{"compound": "C6H3I2NO3", "space_group": "P-1", "method": "r2SCAN+D3(BJ)", "reciprocal of the direction-averaged inverse hole effective mass [m₀]": 1.334}
{"compound": "tetragonal zirconium dioxide", "method": "PBEsol", "remark": "doubtful", "reciprocal of the direction-averaged inverse hole effective mass [m₀]": 1.532}